Calculated properties

When W substituting for Nb in Zr4NbC5 [I4/mmm] (1 in 5) is calculated with DFT (r2SCAN), the a-axis lattice constant is 3.296 Å, the unit cell dimension c is 23.24 Å, the average nearest-neighbor distance at the 6-coordinate dopant site is 2.259 Å and the volumetric strain based on volume per atom is -0.406 %.

We ran DFT (LDA) on ZrScPSe [R3m] and found that its DOS near EF (about ±0.4 eV) is 0.344 states/eV per atom.